Relaxed structures from a DFT study of an O vacancy near the interface of amorphous HfO2 on amorphous Al2O3

They can include metastable forms and reference structures, such as a clean host or a free molecule. Learned potentials proposed many of the starting structures, and made any amorphous part.

A periodic cell (Al52Hf40O157, charge +2), relaxed in r2SCAN:
249
Lattice="11 0 0 0 11 0 0 0 23.3476" pbc="T T T"
Al 3.324 7.146 0.023
O 0.756 4.485 0.142
Hf 0.067 6.521 0.257
Hf 1.211 9.456 0.303
Hf 4.698 2.255 0.441
O 9.666 3.073 0.497
O 3.775 5.436 0.535
O 2.449 0.125 0.57
O 7.093 7.228 0.643
Hf 8.167 1.83 0.785
Hf 8.053 8.915 1.04
Hf 4.487 9.983 1.024
O 10.04 8.199 1.138
O 1.784 7.59 1.178
O 4.408 7.832 1.355
O 8.585 10.97 1.465
O 7.484 4.96 1.574
O 0.955 1.886 1.654
Hf 5.38 5.803 1.816
O 6.312 9.803 1.773
O 5.069 3.737 1.949
O 4.412 1.108 2.033
O 10.186 5.595 2.013
Hf 0.023 3.704 2.109
O 0.905 9.846 2.326
O 7.059 1.771 2.624
Hf 2.329 0.7 2.743
O 3.476 9.903 2.829
O 1.674 4.345 2.904
Hf 2.871 7.968 3.093
Hf 10.639 8.375 3.121
O 8.428 9.024 3.135
Hf 8.447 5.264 3.302
O 3.897 6.274 3.314
Hf 7.378 10.884 3.297
O 9.522 3.469 3.536
O 6.593 6.449 3.489
O 1.14 7.188 3.626
Hf 5.262 2.622 3.654
O 3.412 1.888 4.102
O 9.411 6.975 4.155
O 7.067 4.004 4.349
O 1.204 0.887 4.393
Hf 2.562 5.053 4.443
O 8.899 0.557 4.474
O 4.493 4.243 4.575
Hf 7.441 7.944 4.692
O 6.312 9.756 4.665
O 10.742 9.191 4.945
Hf 8.342 2.516 5.051
O 6.392 1.626 5.204
O 3.138 8.221 5.225
Hf 10.709 0.151 5.426
O 1.776 3.542 5.542
Hf 5.77 5.551 5.562
O 7.786 6.078 5.74
O 5.711 7.576 5.81
O 1.355 6.08 5.869
Hf 4.649 9.356 5.949
O 4.105 0.288 6.042
Hf 2.564 1.686 6.05
Hf 10.403 7.255 6.086
O 10.201 2.064 6.152
O 10.098 5.176 6.227
O 8.553 8.642 6.185
O 3.907 5.624 6.688
O 1.367 0.109 6.792
O 4.221 2.853 6.871
O 8.125 3.239 6.911
Hf 0.726 4.313 7.086
Hf 2.605 7.143 7.139
Hf 5.578 1.341 7.202
O 0.835 8.271 7.235
O 9.851 10.669 7.362
O 6.318 5.085 7.495
Hf 8.407 5.16 7.522
O 7.66 0.881 7.569
Hf 7.895 9.887 7.556
O 5.84 10.12 7.583
O 3.654 8.776 7.808
O 1.594 2.547 7.859
O 9.502 7.011 7.893
Hf 9.394 1.838 8.053
Hf 4.664 4.291 8.337
Hf 0.589 10.013 8.286
O 10.138 3.851 8.433
O 1.58 5.695 8.38
O 3.873 0.891 8.634
O 5.841 2.635 8.802
O 8.386 9.322 9.344
Hf 4.355 10.017 9.338
O 10.903 0.853 9.362
O 4.071 6.111 9.498
Hf 2.273 1.801 9.611
O 8.402 5.487 9.606
O 2.12 10.458 9.647
O 3.223 3.654 9.67
Hf 9.463 7.45 9.884
O 0.053 8.764 9.854
O 8.758 2.302 9.964
O 5.747 8.484 10.035
O 5.957 0.096 10.213
Hf 2.209 5.397 10.319
Hf 9.615 4.071 10.421
O 0.798 3.927 10.572
Hf 5.636 2.082 10.786
O 2.17 7.414 10.817
O 5.881 4.049 10.954
Hf 7.192 9.672 11.004
O 10.464 6.181 11.102
Hf 4.437 7.319 11.077
Hf 1.642 9.28 11.24
O 3.749 9.3 11.196
Hf 10.174 0.864 11.288
O 3.751 1.646 11.255
O 8.275 7.909 11.432
O 1.288 1.509 11.567
O 8.287 0.254 11.739
O 10.114 2.734 12.067
O 3.286 5.664 12.116
O 10.959 10.121 12.099
Al 0.787 3.301 12.24
Al 6.603 4.921 12.205
O 6.084 6.601 12.189
O 8.498 4.793 12.446
Al 2.733 1.346 12.719
O 6.48 1.923 12.681
Al 9.991 5.923 12.776
Al 7.422 7.54 12.994
O 6.772 9.232 12.966
O 0.357 4.855 13.197
O 2.116 10.383 13.158
Al 8.072 1.135 13.357
O 2.147 3.033 13.356
O 4.141 0.701 13.684
O 9.824 0.661 13.691
Al 3.08 6.253 13.732
O 8.94 6.931 13.81
O 3.549 8.024 13.838
O 6.516 4.407 13.916
Al 0.328 10.611 13.877
Al 5.61 1.486 14.184
Al 8.222 4.215 14.212
Al 3.548 10.004 14.226
O 8.568 2.566 14.386
O 6.954 0.38 14.597
O 4.511 5.776 14.613
Al 1.432 4.057 14.739
Al 6.784 9.61 14.725
O 0.908 1.152 14.825
O 6.666 7.476 14.767
Al 10.235 1.994 14.938
Al 4.874 7.539 15.046
O 2.009 5.763 15.056
O 5.06 9.466 15.236
O 10.902 9.531 15.191
Al 5.387 4.446 15.26
O 10.777 3.701 15.393
O 5.235 2.658 15.498
O 8.248 9.165 15.635
O 8.442 5.111 15.745
Al 8.322 7.27 15.685
O 3.037 10.744 15.779
Al 2.193 1.293 16.04
O 2.38 3.146 15.988
O 10.03 6.988 16.247
O 9.743 1.137 16.388
Al 9.3 10.367 16.427
Al 10.275 5.141 16.461
Al 0.081 8.386 16.515
O 4.245 7.275 16.68
Al 2.352 6.219 16.831
O 5.862 4.855 16.934
Al 4.307 10.231 17.007
O 1.641 7.854 17.175
Al 5.577 2.274 17.271
O 0.795 5.409 17.327
O 7.294 2.853 17.403
Al 7.649 4.783 17.389
O 7.427 6.978 17.39
O 5.371 0.583 17.511
Al 8.579 1.663 17.587
O 10.362 9.621 17.639
O 8.028 10.994 17.627
O 2.542 1.495 17.741
Al 5.662 7.497 17.747
Al 2.554 3.333 17.786
O 3.229 5.098 17.921
O 5.548 9.214 17.874
O 9.579 4.425 17.96
O 2.967 10.017 18.216
O 4.447 3.087 18.452
Al 4.926 4.906 18.51
Al 6.751 10.303 18.6
Al 2.131 8.601 18.704
O 1.172 3.478 18.943
Al 0.199 4.996 19.027
O 9.191 2.052 19.163
O 7.621 5.123 19.156
O 5.356 6.54 19.162
Al 10.706 10.323 19.235
Al 2.7 0.461 19.261
Al 8.02 6.988 19.263
O 7.57 8.859 19.41
O 0.865 0.589 19.529
O 9.728 6.933 19.527
Al 8.821 3.834 19.615
O 0.714 8.963 19.702
O 1.131 6.228 19.956
O 3.089 7.872 19.952
O 6.704 0.409 20.096
Al 0.992 2.248 20.195
O 2.746 1.946 20.305
O 5.341 4.413 20.301
Al 3.967 3.167 20.419
O 9.456 10.741 20.383
Al 8.275 1.249 20.52
O 10.282 4.235 20.546
Al 0.025 7.535 20.474
O 3.796 10.612 20.538
Al 2.704 6.275 20.79
O 7.836 3.009 20.867
Al 5.761 6.092 20.98
O 7.285 7.014 21.01
O 2.975 4.496 21.138
Al 7.262 8.76 21.143
Al 4.005 8.857 21.146
Al 5.295 0.278 21.272
O 5.068 2.216 21.45
O 5.679 9.37 21.544
Al 6.386 3.476 21.644
O 4.349 6.946 21.731
O 0.478 2.388 21.904
Al 9.57 10.614 22.127
O 0.114 8.08 22.19
O 8.502 0.997 22.306
Al 10.396 3.86 22.332
O 6.422 5.091 22.402
O 1.952 6.327 22.438
O 8.402 9.299 22.412
O 9.464 5.544 22.722
O 3.131 8.954 22.78
Al 2.515 4.539 22.914
O 0.116 10.943 22.873
O 5.167 0.359 23.06
O 2.828 2.769 23.25
Al 1.351 1.513 23.269
O 6.62 2.717 23.305
Al 7.794 5.729 23.313

A periodic cell (Al52Hf40O157), relaxed in r2SCAN:
249
Lattice="11 0 0 0 11 0 0 0 23.3476" pbc="T T T"
Al 3.309 7.149 0.038
O 0.746 4.504 0.159
Hf 0.038 6.543 0.268
Hf 1.179 9.492 0.332
Hf 4.698 2.268 0.439
O 2.403 0.159 0.527
O 9.662 3.067 0.514
O 3.756 5.444 0.548
O 7.078 7.232 0.633
Hf 8.163 1.822 0.789
Hf 4.487 9.98 0.993
Hf 8.022 8.928 1.059
O 1.704 7.601 1.216
O 9.998 8.203 1.155
O 4.403 7.821 1.352
O 8.58 10.965 1.46
O 7.468 4.965 1.603
O 0.978 1.941 1.675
O 6.297 9.82 1.787
Hf 5.353 5.824 1.871
O 4.398 1.109 2.004
O 5.057 3.74 1.96
O 10.172 5.62 2.024
Hf 0.052 3.762 2.16
O 0.821 9.893 2.33
O 7.036 1.752 2.596
Hf 2.33 0.727 2.746
O 3.379 9.912 2.67
O 1.633 4.431 3.044
Hf 2.832 7.988 3.123
Hf 10.579 8.424 3.142
O 8.417 9.042 3.162
Hf 8.43 5.276 3.348
O 3.856 6.281 3.333
Hf 7.364 10.889 3.364
O 6.579 6.45 3.5
O 9.538 3.482 3.553
Hf 5.3 2.626 3.659
O 1.068 7.258 3.809
O 3.46 1.865 4.106
O 9.4 6.994 4.182
O 1.237 0.862 4.419
O 7.08 3.962 4.351
O 8.948 0.563 4.479
O 4.535 4.245 4.601
Hf 2.637 5.071 4.596
O 6.272 9.725 4.645
Hf 7.449 7.938 4.745
O 3.203 8.488 5.008
O 10.713 9.191 5.012
Hf 8.393 2.513 5.071
O 6.463 1.555 5.165
Hf 10.745 0.146 5.494
O 1.846 3.498 5.557
Hf 5.774 5.528 5.669
O 7.783 6.035 5.725
O 5.714 7.538 5.856
Hf 10.751 7.19 5.999
Hf 4.652 9.3 6.012
O 4.166 0.268 6.054
Hf 2.625 1.635 6.07
O 10.181 5.142 6.118
O 1.512 6.065 6.09
O 10.272 2.074 6.205
O 8.432 8.723 6.233
O 3.922 5.613 6.736
O 1.418 0.063 6.802
O 4.298 2.821 6.895
O 8.159 3.243 6.9
Hf 0.716 4.194 7.096
Hf 5.639 1.29 7.199
O 1.027 8.241 7.313
O 9.91 10.656 7.438
Hf 8.51 5.169 7.475
O 7.734 0.913 7.613
O 6.374 5.041 7.565
Hf 7.933 9.912 7.644
O 5.895 10.17 7.64
O 1.648 2.477 7.837
Hf 2.655 6.964 7.762
O 9.687 7.012 7.77
O 3.778 8.718 7.894
Hf 9.458 1.868 8.128
Hf 0.676 9.986 8.341
O 10.111 3.873 8.428
Hf 4.74 4.182 8.431
O 1.522 5.404 8.507
O 3.907 0.854 8.634
O 5.927 2.531 8.838
O 4.1 6.021 9.297
O 0.015 0.89 9.375
O 8.416 9.188 9.395
Hf 4.366 10.026 9.422
O 8.466 5.574 9.529
Hf 2.25 1.743 9.62
O 2.155 10.404 9.714
O 3.228 3.602 9.767
Hf 9.505 7.384 9.764
O 0.022 8.758 9.871
O 2.199 7.396 9.991
O 5.892 8.57 10.011
O 8.958 2.297 10.086
O 6.014 0.063 10.319
O 0.826 3.782 10.53
Hf 2.144 5.344 10.469
Hf 9.69 4.175 10.598
Hf 5.603 2.028 10.8
O 5.653 4.061 10.841
Hf 4.616 7.238 10.822
O 10.581 6.114 11.033
Hf 7.323 9.693 11.07
O 3.776 1.435 11.215
O 3.706 9.062 11.198
Hf 10.241 1.017 11.337
Hf 1.561 9.03 11.299
O 1.369 1.479 11.557
O 8.673 7.938 11.647
O 8.301 0.333 11.749
O 3.38 6.148 11.97
O 6.228 6.562 11.964
O 0.006 10.237 12.023
O 8.32 4.525 12.093
Al 6.568 4.817 12.065
Al 1.11 3.215 12.232
O 10.36 2.874 12.268
Al 10.315 7.126 12.596
Al 2.806 1.105 12.702
O 6.44 2.021 12.677
O 1.481 4.877 12.919
Al 7.441 7.394 12.988
O 6.817 9.119 12.952
O 2.106 10.371 13.182
Al 8.075 1.291 13.345
O 2.342 2.693 13.469
O 4.268 0.477 13.605
O 9.815 0.745 13.638
Al 2.775 6.267 13.636
O 8.894 6.499 13.701
O 6.587 4.575 13.845
Al 0.31 10.655 13.851
Al 8.377 4.53 13.985
O 3.398 8.046 14.001
Al 5.592 1.449 14.149
O 8.59 2.78 14.283
Al 3.529 9.897 14.257
O 6.99 0.395 14.527
O 4.356 5.711 14.458
Al 1.639 4.05 14.675
O 6.634 7.342 14.726
Al 6.768 9.616 14.675
Al 10.223 2.122 14.838
O 0.828 1.145 14.904
Al 4.793 7.435 14.998
Al 5.401 4.492 15.123
O 10.863 3.867 15.15
O 1.969 5.788 15.177
O 10.788 9.601 15.176
O 5.087 9.411 15.27
O 5.221 2.689 15.388
O 8.21 9.124 15.58
O 8.432 5.15 15.77
Al 8.223 7.219 15.77
O 3.044 10.774 15.758
Al 2.166 1.307 16.032
O 2.396 3.155 16.028
O 9.988 7.034 16.206
O 9.634 1.204 16.265
Al 9.303 10.384 16.313
Al 10.288 5.17 16.397
Al 0.05 8.419 16.479
O 4.242 7.218 16.672
O 5.839 4.831 16.859
Al 2.311 6.237 16.869
Al 4.298 10.253 16.989
Al 5.517 2.313 17.173
O 1.604 7.893 17.172
Al 7.639 4.643 17.312
O 5.331 0.627 17.401
O 7.245 2.813 17.358
O 0.734 5.462 17.379
O 7.359 7.084 17.409
Al 8.53 1.632 17.532
O 10.347 9.68 17.601
O 8.008 10.956 17.568
O 2.489 1.499 17.748
Al 5.611 7.538 17.746
Al 2.535 3.341 17.812
O 9.583 4.337 17.894
O 5.489 9.251 17.948
O 3.185 5.12 17.979
O 2.938 10.034 18.205
O 4.425 3.102 18.414
Al 4.915 4.923 18.458
Al 6.784 10.268 18.603
Al 2.085 8.631 18.7
O 1.143 3.494 18.958
Al 0.148 5.008 19.031
O 9.142 2.012 19.117
O 7.611 5.094 19.054
O 5.336 6.547 19.147
Al 7.986 6.964 19.22
Al 10.668 10.345 19.216
Al 2.672 0.473 19.255
O 7.594 8.861 19.426
O 9.701 6.878 19.5
O 0.841 0.594 19.56
Al 8.804 3.802 19.562
O 0.65 8.961 19.685
O 1.086 6.218 19.997
O 3.038 7.888 19.951
O 6.676 0.403 20.065
Al 0.98 2.263 20.206
O 2.737 1.967 20.29
O 5.333 4.418 20.274
Al 3.96 3.19 20.406
O 9.426 10.742 20.379
Al 8.244 1.242 20.501
O 10.235 4.208 20.541
Al 10.974 7.53 20.468
O 3.761 10.618 20.541
O 7.806 3.002 20.82
Al 2.672 6.284 20.792
Al 5.729 6.087 20.967
O 7.259 6.991 20.966
O 2.968 4.511 21.147
Al 7.239 8.733 21.145
Al 3.972 8.86 21.144
Al 5.272 0.283 21.251
O 5.056 2.225 21.43
O 5.653 9.363 21.526
Al 6.378 3.477 21.631
O 4.324 6.952 21.718
O 0.473 2.407 21.916
Al 9.527 10.609 22.126
O 0.058 8.077 22.183
O 8.466 1 22.29
Al 10.368 3.868 22.351
O 6.412 5.09 22.386
O 8.36 9.294 22.416
O 1.94 6.349 22.453
O 9.436 5.534 22.732
O 3.106 8.949 22.791
Al 2.504 4.559 22.922
O 0.062 10.941 22.881
O 5.156 0.372 23.034
O 2.828 2.793 23.25
Al 1.345 1.555 23.284
O 6.62 2.724 23.293
Al 7.767 5.713 23.343

A periodic cell (Al52Hf40O157, charge +2), relaxed in HSE06:
249
Lattice="11 0 0 0 11 0 0 0 23.3476" pbc="T T T"
Al 3.299 7.148 0.007
O 0.751 4.502 0.153
Hf 0.043 6.528 0.236
Hf 1.182 9.462 0.308
Hf 4.684 2.291 0.426
O 2.413 0.139 0.538
O 9.665 3.069 0.514
O 3.747 5.442 0.517
O 7.101 7.255 0.631
Hf 8.155 1.84 0.821
Hf 4.477 9.986 0.96
O 1.743 7.582 1.145
O 10.021 8.187 1.148
Hf 8.049 8.931 1.068
O 4.391 7.812 1.332
O 7.449 4.968 1.546
O 8.543 10.975 1.5
O 0.96 1.911 1.644
Hf 5.326 5.805 1.826
O 6.279 9.804 1.777
O 5.036 3.751 1.945
O 4.378 1.144 2.004
O 10.166 5.608 2.009
Hf 0.034 3.725 2.124
O 0.88 9.79 2.34
O 7.026 1.767 2.649
Hf 2.288 0.672 2.706
O 3.437 9.909 2.683
O 1.623 4.365 3.003
Hf 2.852 7.972 3.038
Hf 10.63 8.274 3.132
O 8.38 8.996 3.155
Hf 8.407 5.237 3.257
O 3.864 6.258 3.32
Hf 7.298 10.859 3.319
O 9.479 3.455 3.508
O 6.574 6.418 3.49
Hf 5.188 2.611 3.635
O 1.142 7.112 3.631
O 3.365 1.812 4.08
O 9.357 6.914 4.181
O 1.113 0.86 4.342
O 7.016 3.998 4.326
O 8.835 0.552 4.469
Hf 2.502 5.135 4.539
O 4.421 4.217 4.59
Hf 7.394 7.903 4.697
O 6.307 9.719 4.74
O 10.686 9.127 4.939
Hf 8.258 2.505 5.002
O 3.099 8.384 4.992
O 6.307 1.59 5.155
Hf 10.63 0.09 5.376
O 1.737 3.492 5.522
Hf 5.698 5.515 5.569
O 7.688 6.052 5.822
O 5.637 7.517 5.775
O 4.032 0.197 6.027
Hf 2.485 1.597 5.968
O 1.246 6.082 5.993
Hf 4.54 9.231 5.966
Hf 10.371 7.171 6.108
O 10.151 2.043 6.187
O 9.974 5.073 6.236
O 8.508 8.545 6.21
O 1.272 0.035 6.714
O 3.777 5.612 6.666
O 4.09 2.734 6.82
O 8.009 3.178 6.865
Hf 0.528 4.01 7.009
Hf 5.46 1.22 7.141
O 0.736 8.257 7.301
O 9.73 10.625 7.316
O 7.502 0.768 7.487
O 6.188 4.989 7.518
Hf 8.323 5.093 7.525
Hf 2.373 6.967 7.544
Hf 7.79 9.776 7.53
O 5.749 10.008 7.644
O 3.609 8.622 7.793
O 1.573 2.349 7.864
O 9.498 6.914 7.917
Hf 9.195 1.718 8.024
Hf 4.475 4.204 8.23
Hf 0.514 10.049 8.249
O 1.505 5.191 8.309
O 9.993 3.625 8.449
O 3.846 0.665 8.625
O 5.634 2.564 8.741
O 8.245 9.125 9.307
Hf 4.306 9.819 9.349
O 10.656 0.797 9.361
O 3.997 5.952 9.424
Hf 2.402 1.689 9.598
O 1.792 7.254 9.582
O 3.062 3.614 9.729
O 8.497 5.477 9.659
O 2.006 10.269 9.714
O 8.129 2.326 9.785
Hf 9.421 7.419 9.899
O 10.742 9.046 9.909
O 5.775 8.393 10.055
Hf 2.001 5.299 10.255
O 5.901 10.959 10.343
Hf 9.34 3.744 10.389
Hf 5.873 2.065 10.672
O 0.471 4.063 10.697
Hf 4.666 7.028 10.939
O 5.797 4.065 10.966
Hf 1.451 8.648 11.01
O 3.526 8.742 11.022
Hf 7.234 9.626 11.055
O 3.9 1.647 11.179
Hf 10.494 0.35 11.335
O 10.87 6.793 11.328
O 1.347 1.5 11.46
O 8.318 7.831 11.511
O 8.513 0.091 11.68
O 9.962 2.357 11.836
O 2.891 6.267 12.02
Al 0.623 3.117 12.209
O 8.625 4.712 12.183
Al 6.751 4.79 12.167
O 6.194 6.479 12.171
O 0.342 9.789 12.329
O 6.83 2.115 12.547
Al 10.12 5.883 12.624
Al 2.925 1.373 12.672
O 6.839 9.144 13.005
Al 8.472 1.394 13.124
Al 7.467 7.419 13.075
O 0.22 4.647 13.218
O 2.089 2.98 13.298
O 2.324 10.784 13.374
O 10.148 0.707 13.607
O 4.503 0.796 13.57
Al 3.087 6.522 13.769
O 8.93 6.495 13.797
O 6.742 4.509 13.919
O 3.611 8.234 14.001
Al 0.605 10.674 14.044
Al 5.941 1.645 14.061
Al 8.482 4.496 14.21
O 8.889 2.79 14.253
Al 3.782 10.213 14.267
O 7.293 0.536 14.409
O 4.555 5.858 14.47
Al 6.964 9.823 14.648
Al 1.494 4.082 14.706
O 6.772 7.345 14.807
Al 10.368 2.076 15.044
O 2.022 5.842 15.008
O 0.95 1.2 15.113
Al 5.005 7.665 15.057
Al 5.518 4.582 15.187
O 5.3 9.577 15.248
O 10.972 9.603 15.28
O 5.421 2.765 15.398
O 10.928 3.758 15.549
O 8.32 9.19 15.594
O 3.315 10.969 15.802
O 8.524 5.133 15.894
Al 8.299 7.316 15.861
O 2.551 3.256 15.961
Al 2.353 1.423 16.087
O 10.045 7.057 16.273
O 9.66 1.172 16.35
Al 9.372 10.392 16.42
Al 10.333 5.193 16.535
Al 0.117 8.431 16.573
O 4.36 7.337 16.659
Al 2.376 6.285 16.819
O 5.926 4.905 16.909
Al 4.412 10.379 17.087
Al 5.615 2.384 17.202
O 1.704 7.929 17.175
O 7.341 2.881 17.407
Al 7.689 4.708 17.418
O 0.848 5.514 17.365
O 5.475 0.71 17.539
O 7.433 7.138 17.472
Al 8.564 1.644 17.614
O 8.07 10.965 17.648
O 10.389 9.665 17.684
O 2.615 1.611 17.782
Al 2.63 3.442 17.781
Al 5.685 7.606 17.801
O 3.284 5.203 17.906
O 9.696 4.455 18.049
O 5.547 9.316 17.986
O 2.982 10.117 18.193
O 4.493 3.183 18.409
Al 4.977 4.983 18.487
Al 2.174 8.688 18.704
Al 6.822 10.331 18.68
O 1.264 3.557 18.957
Al 0.256 5.034 19.052
O 7.673 5.147 19.14
O 9.18 2.079 19.173
O 5.395 6.594 19.177
Al 2.721 0.539 19.271
Al 8.028 7.025 19.302
Al 10.741 10.392 19.266
O 0.891 0.672 19.522
O 7.581 8.892 19.493
Al 8.889 3.871 19.643
O 9.73 7.005 19.57
O 0.76 9.031 19.719
O 3.122 7.923 19.933
O 1.149 6.297 19.955
O 6.74 0.448 20.138
Al 1.038 2.328 20.207
O 2.786 1.998 20.33
O 5.382 4.452 20.279
Al 4.007 3.224 20.404
O 9.489 10.796 20.41
Al 0.049 7.6 20.474
O 3.818 10.649 20.53
Al 8.303 1.296 20.561
O 10.356 4.244 20.574
Al 2.722 6.321 20.779
O 7.907 3.071 20.919
Al 5.752 6.112 20.994
O 7.284 7.017 21.043
O 3.005 4.543 21.117
Al 4.007 8.898 21.148
Al 7.25 8.761 21.206
Al 5.306 0.322 21.273
O 5.101 2.262 21.43
O 5.67 9.396 21.589
Al 6.419 3.501 21.656
O 4.335 6.971 21.723
O 0.484 2.399 21.908
Al 9.554 10.636 22.149
O 0.108 8.111 22.195
O 8.491 1.014 22.338
Al 10.386 3.856 22.36
O 6.392 5.108 22.412
O 1.935 6.335 22.413
O 8.401 9.321 22.437
O 9.442 5.535 22.721
O 3.114 8.964 22.771
Al 2.502 4.557 22.884
O 0.085 10.955 22.904
O 5.148 0.406 23.045
O 2.819 2.794 23.221
Al 1.343 1.534 23.264
O 6.621 2.729 23.315
Al 7.772 5.755 23.302

A periodic cell (Al52Hf40O157, charge +2), relaxed in HSE06:
249
Lattice="11 0 0 0 11 0 0 0 23.3476" pbc="T T T"
Al 3.305 7.15 0.02
O 0.74 4.493 0.137
Hf 0.045 6.53 0.247
Hf 1.193 9.468 0.293
Hf 4.681 2.262 0.437
O 9.653 3.072 0.489
O 3.762 5.44 0.522
O 2.428 0.136 0.555
O 7.091 7.24 0.625
Hf 8.156 1.825 0.758
Hf 8.039 8.927 1.015
Hf 4.472 9.984 1.018
O 10.024 8.204 1.12
O 1.765 7.602 1.168
O 4.391 7.827 1.353
O 8.568 10.974 1.452
O 0.942 1.893 1.646
O 7.454 4.974 1.565
Hf 5.355 5.802 1.819
O 6.301 9.81 1.758
O 5.05 3.734 1.947
O 4.389 1.104 2.021
O 10.166 5.592 1.995
Hf 0.012 3.712 2.098
O 0.868 9.876 2.299
O 7.04 1.765 2.596
Hf 2.321 0.708 2.728
O 3.439 9.896 2.801
O 1.654 4.342 2.91
Hf 2.849 7.959 3.085
Hf 10.611 8.418 3.106
O 8.414 9.029 3.112
Hf 8.438 5.269 3.283
O 3.866 6.259 3.299
Hf 7.381 10.889 3.283
O 9.517 3.482 3.527
O 6.582 6.445 3.49
O 1.104 7.246 3.62
Hf 5.273 2.617 3.651
O 3.418 1.897 4.095
O 9.396 6.986 4.135
O 7.076 4.003 4.341
O 8.908 0.574 4.446
O 1.222 0.879 4.393
Hf 2.587 4.999 4.442
O 4.521 4.243 4.576
O 6.319 9.753 4.648
Hf 7.444 7.943 4.678
O 10.715 9.207 4.938
Hf 8.353 2.522 5.048
O 6.411 1.626 5.193
O 3.159 8.223 5.208
Hf 10.713 0.161 5.419
O 1.781 3.52 5.554
Hf 5.796 5.548 5.568
O 7.804 6.075 5.734
O 1.391 6.058 5.834
O 5.728 7.573 5.803
Hf 4.672 9.353 5.942
O 4.128 0.285 6.036
Hf 2.578 1.67 6.044
O 10.199 2.056 6.146
Hf 10.396 7.267 6.071
O 10.128 5.194 6.243
O 8.547 8.636 6.178
O 3.938 5.623 6.696
O 1.369 0.104 6.783
O 4.238 2.844 6.873
O 8.149 3.244 6.909
Hf 0.752 4.316 7.096
Hf 2.614 7.149 7.087
Hf 5.591 1.338 7.207
O 0.843 8.263 7.206
O 9.857 10.66 7.34
O 6.344 5.077 7.494
Hf 8.434 5.165 7.522
O 7.673 0.877 7.576
Hf 7.915 9.883 7.556
O 5.862 10.111 7.57
O 3.679 8.759 7.79
O 1.608 2.534 7.862
O 9.507 7.026 7.889
Hf 9.405 1.844 8.053
Hf 4.686 4.294 8.333
Hf 0.592 10.008 8.277
O 10.16 3.852 8.436
O 1.628 5.699 8.362
O 3.912 0.866 8.623
O 5.849 2.635 8.811
O 10.885 0.815 9.344
O 8.405 9.311 9.342
Hf 4.388 9.992 9.324
O 4.134 6.077 9.539
Hf 2.332 1.789 9.594
O 8.44 5.493 9.602
O 2.138 10.448 9.623
O 3.236 3.649 9.656
O 0.085 8.746 9.841
Hf 9.478 7.446 9.889
O 8.795 2.31 9.967
O 5.767 8.475 10.045
O 5.982 0.082 10.2
Hf 2.254 5.4 10.309
Hf 9.645 4.082 10.434
O 0.803 3.985 10.596
Hf 5.686 2.067 10.795
O 2.213 7.409 10.797
O 5.934 4.022 10.991
Hf 7.217 9.667 11.001
O 10.45 6.193 11.14
Hf 4.458 7.313 11.099
O 3.795 1.646 11.242
Hf 1.671 9.277 11.219
O 3.769 9.294 11.177
Hf 10.201 0.872 11.273
O 8.29 7.912 11.435
O 1.326 1.543 11.507
O 8.319 0.246 11.732
O 10.144 2.726 12.07
O 3.284 5.66 12.129
O 0.01 10.152 12.061
Al 0.806 3.304 12.239
Al 6.627 4.912 12.237
O 6.109 6.59 12.21
O 8.515 4.782 12.478
Al 2.763 1.33 12.689
O 6.513 1.888 12.695
Al 9.999 5.918 12.809
Al 7.441 7.54 12.991
O 6.795 9.232 12.962
O 2.172 10.461 13.102
O 0.361 4.843 13.226
Al 8.094 1.091 13.364
O 2.127 2.987 13.377
O 9.834 0.601 13.719
O 4.175 0.72 13.681
Al 3.085 6.248 13.743
O 8.934 6.927 13.827
O 3.564 8.019 13.813
O 6.531 4.382 13.938
Al 0.37 10.574 13.857
Al 5.641 1.483 14.198
Al 8.238 4.182 14.228
Al 3.561 10.034 14.214
O 8.582 2.533 14.374
O 6.97 0.358 14.621
O 4.532 5.778 14.604
Al 1.41 4.04 14.745
Al 6.786 9.584 14.719
O 6.677 7.517 14.779
O 0.872 1.098 14.893
O 0.216 9.26 14.949
Al 10.227 1.947 14.956
Al 4.872 7.547 15.036
O 2.023 5.737 15.062
O 5.057 9.47 15.221
Al 5.391 4.444 15.27
O 10.756 3.673 15.407
O 5.245 2.652 15.516
O 8.28 9.18 15.64
Al 8.335 7.265 15.685
O 8.436 5.096 15.756
O 3.063 10.772 15.769
Al 2.189 1.294 16.046
O 2.365 3.136 15.995
O 10.025 6.978 16.258
O 9.65 1.131 16.404
Al 0.115 8.379 16.412
Al 10.259 5.129 16.469
Al 9.129 10.411 16.553
O 4.246 7.273 16.664
Al 2.329 6.201 16.828
O 5.844 4.867 16.941
Al 4.289 10.236 17.003
O 1.63 7.825 17.18
Al 5.552 2.277 17.291
O 0.782 5.378 17.326
O 7.258 2.878 17.436
Al 7.627 4.821 17.403
O 7.418 6.972 17.387
O 10.4 9.678 17.516
O 5.348 0.584 17.561
Al 8.546 1.717 17.619
O 7.964 0.045 17.725
O 2.539 1.495 17.744
Al 5.65 7.496 17.734
Al 2.538 3.333 17.788
O 3.21 5.097 17.924
O 5.526 9.214 17.851
O 9.559 4.436 17.976
O 2.945 10.012 18.203
O 4.424 3.096 18.456
Al 4.903 4.914 18.51
Al 6.658 10.328 18.639
Al 2.108 8.593 18.687
O 1.161 3.468 18.951
Al 0.191 4.979 19.029
O 9.187 2.075 19.179
O 7.6 5.14 19.169
O 5.337 6.549 19.154
Al 10.698 10.332 19.176
Al 2.689 0.458 19.252
Al 7.982 7.001 19.275
O 7.504 8.872 19.405
O 0.856 0.586 19.515
O 9.677 6.976 19.549
Al 8.798 3.855 19.628
O 0.67 8.96 19.648
O 1.097 6.232 19.951
O 3.047 7.883 19.962
O 6.671 0.418 20.13
Al 0.984 2.236 20.196
O 2.734 1.938 20.303
O 5.31 4.424 20.298
O 9.445 10.738 20.333
Al 3.938 3.178 20.42
Al 8.255 1.254 20.512
Al 10.998 7.548 20.461
O 3.783 10.607 20.524
O 10.263 4.245 20.55
Al 2.671 6.284 20.79
O 7.803 3.011 20.854
Al 5.735 6.098 20.975
O 7.247 7.031 21.01
O 2.945 4.505 21.132
Al 7.228 8.773 21.14
Al 3.981 8.857 21.147
Al 5.259 0.285 21.284
O 5.035 2.234 21.459
Al 6.361 3.482 21.637
O 5.647 9.377 21.556
O 4.32 6.951 21.72
O 0.469 2.395 21.899
Al 9.572 10.61 22.077
O 0.105 8.089 22.175
O 8.518 0.999 22.281
Al 10.384 3.865 22.331
O 6.409 5.095 22.387
O 1.932 6.331 22.439
O 8.386 9.315 22.386
O 9.446 5.546 22.72
O 3.119 8.96 22.782
O 0.106 10.942 22.838
Al 2.498 4.548 22.908
O 5.14 0.369 23.058
O 2.812 2.781 23.247
Al 1.337 1.525 23.264
O 6.605 2.713 23.291
Al 7.775 5.735 23.306
